DFT results

amorphous organosilicate dielectric (SiCOH) containing one -CH3 group per silicon atom (simulated as Si22C22O33H66), reaction Si-CH3 + H2O → Si-OH + CH4 of one molecule with one Si-CH3 bond, for one representative 1.84 Å Si–C bond, attacked Si coordinated by 3 O and 1 C, leaving C by 3 H and 1 Si, at 109°, 111° and 113° to the breaking bond | r²SCAN+rVV10 (remark: this method missed its lab check on reaction energies; the glass is a bond-switching model) | free energy of reaction (each gas at 1 bar, with the by-product removed to the gas, 25 °C): -1.16 eV | free energy of reaction (each gas at 1 bar, with the by-product removed to the gas, 400 °C): -1.11 eV | free energy of reaction (each gas at 1 bar, with the by-product removed to the gas, 900 °C): -1.05 eV
reaction 5/2 [Al(N(CH3)2)3]2(g) + TaBr5(g) → Ta(s) + 5 Al(N(CH3)2)2Br(g) + 5 CH3NCH2(g) + 5/2 H2(g) | r²SCAN+rVV10//rev-vdW-DF2 (remark: this method missed its lab check, putting depositions too far uphill) | electronic reaction energy: 11.46 eV | reaction free energy with each gas at 1 bar (200 °C): 2.97 eV | reaction free energy with each gas at 1 bar (300 °C): 1.43 eV | reaction free energy with each gas at 1 bar (400 °C): -0.13 eV
gas-phase dissociation Ti(OtBu)2⁺ → Ti(OtBu) + OtBu⁺ (rearranged) | ωB97M-V//ωB97X-D3(BJ) (remark: not checked against measurements; a ground state's spin is unsure) | dissociation energy at 0 K: 4.69 eV
C in place of one N atom 4.3 Å below the TiN(100) surface | BEEF-vdW on rescaled rev-vdW-DF2 geometries (remark: the same calculation in rev-vdW-DF2 missed its lab check on pure metals) | substitution energy (C taken from gaseous CH4 minus 2 H2, N returned to gaseous NH3 minus 3/2 H2): 1.75 eV
a regular Si-N bond near the interface of nitrided SiO2 on Si(001), 1.5 Å into the amorphous SiO2 from interface 1, total charge 0, reaction: Si-N + H2O → Si-OH + H-N | r²SCAN + transition-state theory with a kT/h prefactor (remark: one path at one site in one model; not checked against measurements) | log10 of the zero-point-corrected forward rate per second (at 125 °C): -1.0 | log10 of the zero-point-corrected forward rate per second (at 400 °C): 4.9 | log10 of the zero-point-corrected reverse rate per second (at 125 °C): 1.3 | log10 of the zero-point-corrected reverse rate per second (at 400 °C): 6.3
dissociative ionization of gaseous W(CO)2(NH3) by electron impact to give W(CO)(NH3) + CO⁺ + 2 e⁻ | PBE0-D3(BJ)//ωB97X-D3(BJ) (remark: not checked against measurements) | thermochemical threshold energy at 0 K: 16.57 eV
CH3-terminated amorphous SiO2 (4.1 Si-CH3 nm⁻²), O atom (in C11H20O2; bonded to C, and to Si of the surface; accepting an H bond from O) of reacted 2,2,6,6-tetramethyl-3,5-heptanedione (enol) (turned into C12H23O2 (with CH3 from the slab, on Si)), surface coverage 0.34 nm⁻² | HSE06 ΔSCF on r²SCAN+rVV10 geometries (remark: its lab check passed, but had no case like this; one small patch, and a learned potential made the glass; other products may be lower) | core-level O 1s binding energy (from the vacuum level of the adsorbate-free surface, calibrated to one measured line): 537.09 eV | core-level O 1s binding-energy shift (relative to the substrate's own line): -0.19 eV
BN in F-43m, Mn on B's site, in its lowest form at each charge | DD-r²SCAN (remark: the spin is unsure; not checked against measurements) | lowest principal value of the elastic dipole (positive if it expands the crystal) (charge +1, Fermi level at the valence band top): 20.1 eV | middle principal value of the elastic dipole (positive if it expands the crystal) (charge +1, Fermi level at the valence band top): 20.1 eV | highest principal value of the elastic dipole (positive if it expands the crystal) (charge +1, Fermi level at the valence band top): 23.5 eV
aqueous Ge–Si hydrolysis (cluster: GeH2(SiH3)-SiH3, model for: SiGe, reagent: H2O, assisting species: HF), 3 extra explicit H2O, [etchant] = 1 M, direct route, no adduct | PBE0-D3(BJ)/SMD//B3LYP-D4 (remark: this method missed its lab check) | Gibbs energy of the reactant complex relative to the separated reactants (25 °C): 29.1 kJ/mol | Gibbs energy of the transition state relative to the separated reactants (Si-F forms, Ge-O forms, Ge-Si breaks and H transfer, 25 °C): 185.0 kJ/mol | Gibbs energy of the product complex relative to the separated reactants (25 °C): 44.3 kJ/mol
B-niobia, Sn_Nb | DD-RSH-CAM | distance from the Sn atom to its nearest neighbour, O (charge +1): 1.93 Å | displacement of the Sn atom from the lattice site (charge +1): 0.23 Å | distance from the Sn atom to its nearest neighbour, O (charge 0): 2.00 Å | displacement of the Sn atom from the lattice site (charge 0): 0.21 Å | distance from the Sn atom to its nearest neighbour, O (charge -1): 1.97 Å | displacement of the Sn atom from the lattice site (charge -1): 0.12 Å
amorphous form of In2O3, O atom (bonded to 4 In; 3.64 Å from the defect) at interstitial H (charge -1; as a hydroxyl; nearest metals In at 2.6 Å, In at 2.7 Å, In at 2.8 Å, In at 2.9 Å and In at 3.0 Å) | r2SCAN meta-GGA (remark: such values missed their lab check; a learned potential made the glass; metals trap two of the electrons, and in HSE06 such forms are almost never as stable as charge +1; includes a lasting rearrangement of the glass) | quadrupole coupling C_Q of ¹⁷O: -2.25 MHz | field-gradient asymmetry η: 0.44
O⁻ formation from gas-phase OsO2⁻ by neutral loss of OsO | ωB97M-V//ωB97X-D3(BJ) (remark: not checked against measurements; a ground state's spin is unsure; spin-contaminated; lacks the spin-orbit correction) | dissociation energy at 0 K: 7.71 eV